Cr3SiB4 (space group Pmmm), (013)-oriented surface
functional: DFT (r2SCAN)
γ_surf: 1.9 J m-2

Li2In3Ge3 (lithium indium germanide) (space group Imm2), (031)-oriented surface
functional: DFT (r2SCAN)
γ_surf: 0.7 J m-2

Sr3CaB8O16 (space group P2), (001)-oriented surface, another cut
functional: DFT (r2SCAN)
γ_surf: 0.8 J m-2

Ni8Pt intermetallic (space group Immm), (010)-oriented surface
functional: DFT (r2SCAN)
γ_surf: 2.3 J m-2

ZnGaAsS (space group R3m), (11-20)-oriented surface
functional: r2SCAN+rVV10
γ_surf: 0.7 J m-2

TiTa4MoAs6 (titanium tantalum molybdenum arsenide) (space group P-6m2), (10-10)-oriented surface
functional: DFT (r2SCAN)
γ_surf: 2.0 J m-2

Zr6N5 (zirconium nitride) (space group I4/mmm), (001)-oriented surface
functional: DFT (r2SCAN)
γ_surf: 1.6 J m-2

Fe2Pd intermetallic (space group Immm), (101)-oriented surface
functional: DFT (r2SCAN)
γ_surf: 2.0 J m-2

In4GaN5 (indium gallium nitride) (space group P21), (100)-oriented surface
functional: r2SCAN+rVV10
γ_surf: 1.8 J m-2

W2Si3O12 (space group Pbcn), (100) surface
functional: DFT (r2SCAN)
γ_surf: 1.1 J m-2

BaLaAlGeO6 (space group F-43m), (221)-oriented surface
functional: DFT (r2SCAN)
γ_surf: 1.5 J m-2

BaPt3Zn2 (space group P6/mmm), (21-31) surface
functional: r2SCAN+rVV10
γ_surf: 1.5 J m-2

PrRu4B4 (praseodymium ruthenium boride) (space group P42/n), (110)-oriented surface
functional: DFT (LDA)
γ_surf: 2.5 J m-2

Mg6Be24Se25S5 (space group P-4m2), (101) surface
functional: r2SCAN+rVV10
γ_surf: 0.8 J m-2

B2 WMo, (111)-oriented surface
functional: DFT (r2SCAN)
γ_surf: 3.5 J m-2

GePoO4 (space group I41/a), (110)-oriented surface
functional: DFT (r2SCAN)
γ_surf: 0.8 J m-2